First-principles data

Calculations on Fe₂CoNi₃ in Cmmm, No. 65 with GGA-PBEsol (remark: without LO-TO splitting) yield a highest zone-center phonon of 287 cm⁻¹.

With SevenNet-l3i5 (machine-learned potential), we obtain for InAl2As2Sb in I-4m2 a lowest optical phonon at the zone centre (negative if imaginary) of 58.49 cm⁻¹.

Calculations on a sheet of PbZnSe2 in P63mc (1 layer) with r²SCAN-L (remark: doubtful) yield an ionization energy of 3.05 eV.

Calculations on the (100) surface of Gd2S3-type Sc2O3 in Pnma (8.4 Å film) with HISS yield an ionization energy of 8.06 eV.

With r²SCAN, we obtain for a neutral Rh-on-Pd antisite in RuRh6Pd in P4/mmm (32-atom cell, from the pure elements) a formation energy of -0.19 eV.

Calculations on AgCu₇ in P4/mmm, No. 123 with EAM (force field) yield a volume of 12.5 Å³ per atom.

With r²SCAN, we obtain for Mg₂NiS₂O₂ in Cmmm, No. 65 a density of states within about 0.4 eV of the Fermi level of 0.248 states/eV per atom, a spin polarisation near the Fermi level of 29.33 % and a largest spin moment on one atom of 1.072 μB.

Calculations on Pt₃ZnPb₂ in Cmcm, No. 63 with GGA-PBEsol yield a bulk modulus of 121 GPa.

Calculations on copper incorporated on the nickel sublattice in PdNiF₆ in R3̄, No. 148 (1 out of 4) with r²SCAN+rVV10 yield a substitution energy of 1.54 eV.

Calculations on a neutral Se vacancy (site 4 of 4) in Pt2SSe2Te in Pm (24-atom cell) with HSE06+D3(BJ) yield a density of states within about 0.4 eV of the Fermi level of 0.239 states/eV per atom.

Calculations on a neutral native carbon interstitial in HfZrCS in P3̄m1, No. 164 (32-site supercell) with r²SCAN+D3(BJ)+SOC yield a density of states within about 0.4 eV of the Fermi level of 0.236 states/eV per atom.

With PET-OMat-S (machine-learned potential), we obtain for Sr₃Pd₇Al₂ in R3̄m, No. 166 a volume of 20.0 Å³ per atom.

With GGA-PBEsol, we obtain for a neutral native selenium interstitial in Sc₂Se₃ in P3̄1c, No. 163 (40-atom supercell, Se-rich conditions) a formation energy of 1.29 eV.

With GGA-PBEsol, we obtain for silicon incorporated on the germanium sublattice in PuGe₃ in Pm3̄m, No. 221 (8.33% Si substitution) (remark: not the ground state) a density of states within about 0.4 eV of the Fermi level of 1.466 states/eV per atom, a spin polarisation near the Fermi level of 61.66 %, a net spin moment of the cell of 19.46 μB and a largest spin moment on one atom of 4.566 μB.

Calculations on YCo₂Ga₂ in I4/mmm, No. 139 with r²SCAN yield a volume of 15.9 Å³ per atom.

Calculations on lithium incorporated on the scandium sublattice in wolframite-type ScTaO₄ in P2/c, No. 13 (1 out of 4) with r²SCAN (remark: doubtful: the run may have ended in a false, metastable or unconverged electronic or spin state) yield a net spin moment of the cell of 2 μB.